Calculated properties

Crystal & System & Theory & Remark & Quadrupole coupling C_Q of ¹⁷O [MHz] & Field-gradient asymmetry η \\
\hline
amorphous InGaZnO4 & O atom (bonded to 1 In, 1 Ga and 2 Zn; to 1 In, 1 Ga and 1 Zn without the defect; 2.56 Å from the defect) at an O vacancy (charge +2; the missing O was bonded to 1 In and 3 Zn; nearest metals Zn at 2.0 Å, Zn at 2.1 Å, In at 2.3 Å, Zn at 2.6 Å and In at 3.2 Å) & DFT-r2SCAN & such values missed their lab check; a learned potential made the glass & 2.62 & 0.89 \\